lanthanum and hydrogen co-doped monoclinic HfO2 (P21/c) with cation-site and anion-site dopant fractions of 6.25% and 3.12% respectively, stress-free, one quasi-random Hf30La2O62H2 cell by r2SCAN+rVV10 (remark: not checked against measurements) → polycrystalline bulk modulus in the Hill approximation 174 GPa, Hill average of the shear modulus, μH 94 GPa
polar orthorhombic (Pca21) HfO2 with La on 12.5% of the cation sites and compensating vacancies on 3.12% of the O sites, with the dopants filling adjacent cation planes in turn, normal to the polar phase's a axis, stress-free, Hf28La4O62 cell by r2SCAN+rVV10 (remark: not checked against measurements) → polycrystalline bulk modulus in the Hill approximation 210 GPa, Hill average of the shear modulus, μH 95 GPa
HfO2 (polar orthorhombic, No. 29) doped with Sc and P on 6.25% and 6.25% of the cation sites respectively, stress-free, one quasi-random Hf28Sc2P2O64 cell by DFT-r2SCAN (remark: not checked against measurements; uncertain, as one strain is very soft) → polycrystalline bulk modulus in the Hill approximation 176 GPa, Hill average of the shear modulus, μH 78 GPa
Hf0.5Zr0.5O2 (polar orthorhombic, No. 29) doped with Sr and W on 3.12% and 3.12% of the cation sites respectively, stress-free, one quasi-random Hf15Zr15SrWO64 cell by DFT (LDA) (remark: not checked against measurements) → polycrystalline bulk modulus in the Hill approximation 218 GPa, Hill average of the shear modulus, μH 108 GPa
polar orthorhombic (Pca21) Hf0.5Zr0.5O2 with Sr on 3.12% of the cation sites, compensating vacancies on 1.56% of the O sites and uncompensated vacancies on 3.12% of the O sites, stress-free, one quasi-random Zr16Hf15SrO61 cell by DFT (LDA) (remark: not checked against measurements) → polycrystalline bulk modulus in the Hill approximation 218 GPa, Hill average of the shear modulus, μH 103 GPa